Calculated properties

Formula	Case	Functional	Remark	C 1s binding energy (referenced to the vacuum level of the adsorbate-free surface, calibrated to one measured line) [eV]
α-cristobalite SiO2(101) surface with 4.9 single silanol groups per nm²	C atom (in C9H22N3, which has no bond to the surface; bonded to 3 N) of reacted N,N'-diisopropyl-N'',N''-dimethylguanidine (turned into C9H22N3 (with H from the slab, with no bond to the surface)), at a coverage of 0.61/nm²	HSE06 ΔSCF on r²SCAN+rVV10 geometries	its lab check passed, but had no case like this; other products may be lower	294.41